Calculated properties

GAM run on CsRbS (P42/mmc) finished: bulk modulus = 15 GPa
sX-LDA run on tetragonal barium tungstate finished: volume = 15.7 Å³ per atom
PET-OMAD-S+D3(BJ) (machine-learned potential) run on BiSeCl (P63mc) finished: energy of formation = -0.70 eV per atom
rVV10 run on Ag4 Br2 Cl3 I3 (Cm, #8) finished: energy of formation = -0.51 eV per atom
DFT-PBEsol run on Au1 B1 Nb1 (P6̄2m, #189) (remark: without LO-TO splitting) finished: top optical phonon = 477 cm⁻¹
DFT-HSE06 run on TiPdP (P-62m) finished: energy of formation = -1.06 eV per atom
DFT-r2SCAN run on W2IrCo (P4/mmm) finished: volume = 13.9 Å³ per atom
HSE06+D3(BJ) run on As1 P1 S6 Sr2 (R3, #146) finished: elastic constant C13 = 10.36 GPa, elastic constant C33 = 32.37 GPa, elastic constant C44 = 2.55 GPa, Poisson's ratio (Hill average) = 0.376
DFT-PBEsol run on CdZn3SSe3 (P3m1) (remark: without LO-TO splitting) finished: top optical phonon = 312 cm⁻¹
DFT-r2SCAN run on C1 N2 Nb2 Ti2 (Imm2, #44), lattice fixed to that of Nb₂Mo₂CN₂ finished: resistivity at 300 K = 46.9 μΩ cm
DFT (LDA) run on B2 TiRu, sheared by +4.5% between the [001] and [110] axes finished: density of states within about 0.2 eV of the Fermi level = 0.258 states/eV per atom, mean Fermi velocity = 7.460 10⁵ m/s, energy relative to the unstrained cell = 8.155 meV/atom, shear stress = 4.139 GPa
DFT-HSE06 run on Cd1 H6 Ru1 Sr1 (R3m, #160) finished: lattice constant a = 4.964 Å, lattice constant c = 14.13 Å, density = 5.073 g/cm³, mean distance to the nearest neighbour = 1.840 Å